According to r²SCAN, 30° Shockley partial dislocation with an V interstitial in elemental silicon (Si) (space group No. 227) (Burgers vector 1/6⟨112⟩, line along ⟨110⟩, glide plane (111), core structure: glide set, with its core atoms paired along the line, one defect per 15.4 Å of line) has a V nearest-neighbour distance at the dislocation core (q = +1) of 2.53 Å, a Loewdin partial charge of the vanadium atom at the dislocation core, for overall defect charge +1 of 0.69 e, a Hirshfeld magnetic moment of V at the dislocation core in charge state +1 of 2.85 Bohr magnetons, a distance of the lowest-energy site from the dislocation core centre, charge state +1 of 1.5 Å and a ΔV/V (Voronoi) of its most favorable site in the clean core (q = +1) of 1.7 %.

At the PBEsol on r²SCAN geometries level, palladium diffusion by exchange with a vacancy in titanium tantalum nitride (TiTaN₂) (space group No. 141) (atomically ordered alloy, impurity substituting for nitrogen and paired with a vacant nitrogen site) (remark: not checked against measurements) shows a vacancy–solute binding energy, positive for attraction of 0.64 eV.